Calculated properties

Compound  System  Method  Remark  Result
freestanding ZrO2 membrane with (011) faces and 8 cation layers, derived from the polar oIII polymorph (Pca2_1)  polarization along c, NH substituted for O on both surfaces, 3 per surface per 38 Å² cell  r²SCAN+rVV10  not checked against measurements; it may have no barrier to the lower form; only metastable  mean bond length of N bound to 4 cations (inside the film) 2.17 Å; mean Bader charge of N bound to 4 cations (inside the film) -1.69 e
a free-standing (100) film of 6 cation layers cut from non-polar orthorhombic (Pbcn) HfO2  indexed on a 4.9 × 5.7 × 5.2 Å cell, with 1 × (O replaced by NH) on each face per 30 Å² cell  r²SCAN+rVV10  not checked against measurements  ⟨M–N⟩ bond length of 4-coordinated surface N atoms 2.17 Å; average Bader charge of 4-fold coordinated surface N -1.74 e; ⟨M–O⟩ bond length of 2-coordinated surface O atoms 1.99 Å; average Bader charge of 2-fold coordinated surface O -1.24 e; ⟨M–O⟩ bond length of 3-coordinated surface O atoms 2.12 Å; average Bader charge of 3-fold coordinated surface O -1.35 e